Simulation summary

compound & system & theory & remark & result \\
\hline
near-interfacial V_O in an amorphous Al$_2$O$_3$/InGa$_3$Zn$_2$O$_8$ bilayer, both layers amorphous & z = 6.5 Å into a-InGa$_3$Zn$_2$O$_8$ (z = 0 at interface 2), bonding neighbors: 1 Ga, 2 In, 1 Zn & HISS & one site in one model; a metastable level in HSE06; the same calculation in HSE06 missed its lab check & thermodynamic charge-state transition energy (+1/0) measured from the valence band top of amorphous InGa$_3$Zn$_2$O$_8$ 2.60 eV \\
O vacancy with 2 added H atoms near the amorphous HfO$_2$/amorphous InGa$_3$Zn$_2$O$_8$ interface & in the amorphous InGa$_3$Zn$_2$O$_8$, 2.5 Å away from interface 1 & TASK & one site in one model; one charge is only metastable; includes a wider rearrangement of the stack; the same calculation in HSE06 missed its lab check & thermodynamic charge-state transition energy (+2/+1) measured from the valence band top of amorphous InGa$_3$Zn$_2$O$_8$ 3.96 eV \\